At the GGA-PBEsol level, neutral Vac<sub>In</sub> in ordered In<sub>0.25</sub>Ga<sub>0.25</sub>Al<sub>0.5</sub>N in No. 121 (40-atom cell, μ<sub>i</sub> = μ<sub>i</sub>(pure element)) shows a formation energy E<sub>f</sub> of 6.15 eV.